First-principles data

Crystal; Space group; Method; Static k value
RbCuTiTe3; C2221; DFT (r2SCAN); 11
monoclinic Mg3H4F2; C2/m; hybrid DFT (HSE06); 4
rhombohedral ScKSe2; R-3m; DFT (PBEsol); 15
monoclinic La3ONS2; C2/m; DFT (r2SCAN); 18